First-principles data

| compound | space group | system | method | remark | result |
|---|---|---|---|---|---|
| Li2SnSe2Te | Cmc21 | at 0.5 GPa | DFT (LDA) | - | calculated minimum direct energy gap 1.591 eV |
| orthorhombic intermetallic Ag3Cu3Ga2 | #47 | - | DFT-r2SCAN | - | compression modulus 118 GPa |
| hexagonal intermetallic MgCu5 | #189 | - | DFT-PBEsol | without LO-TO splitting | highest-frequency Γ mode without LO–TO splitting 313 1/cm |
| LaRu12B6 | R-3m | - | DFT-PBEsol | - | mean atomic volume 12 Å³ per atom |
| trigonal hafnium manganese chromium oxide (HfMnCrO6) | #149 | - | MACE-MPA-0 (machine-learned potential) | - | lowest Γ-point phonon frequency excluding acoustic modes (imaginary reported as negative) 126.3 1/cm |
| HfNiSi3 | P2/m | -1.6% biaxial strain in the (100) plane | DFT-PBEsol | - | mean atomic volume 14 Å³ per atom |
| monoclinic strontium magnesium oxide (SrMg4O5) | #12 | (001) biaxial strain, ε∥ = +4.5%, ε⊥ = 0 | DFT-HSE06 | - | calculated electronic band gap 4.5 eV |
| tetragonal Ti2Cu2Co2ZnAl | #115 | - | WC | - | density of electronic states g(E) within roughly 0.2 eV on either side of the Fermi level 0.923 states/eV per atom |
| tetragonal intermetallic NbRu4Al3 | #139 | - | r²SCAN-L | - | calculated electronic band gap 0.0 eV |
| monoclinic intermetallic Mg2PdAu3Zn10 | #8 | - | DFT-r2SCAN | - | density of electronic states g(E) within roughly 0.4 eV on either side of the Fermi level 0.268 states/eV per atom |
| tetragonal Zn5OTe4 | #82 | - | DFT-r2SCAN | - | optical transition energy (median) 4.646 eV |
| monoclinic C12H30I4N2 | #12 | P = 3 GPa | HISS+SOC | doubtful | harmonic average of the effective mass of holes over crystal directions 3.106 m0 |
| BiSbTe | Pnma | on the lattice of BiAsTe | DFT-r2SCAN | - | calculated electronic band gap 0.0 eV |
| PuIn2 | Cmmm | +0.75% biaxial strain in the (100) plane | TASK | not the ground state | density of electronic states g(E) within roughly 0.4 eV on either side of the Fermi level 1.425 states/eV per atom; largest atomic spin magnetic moment 5.618 μB |
| Ru4Co | Immm | - | vdW-DF-cx | - | density of electronic states g(E) within roughly 0.2 eV on either side of the Fermi level 1.138 states/eV per atom |
| monoclinic AgGe2As3 | #9 | - | DFT-r2SCAN | - | mean atomic volume 24 Å³ per atom |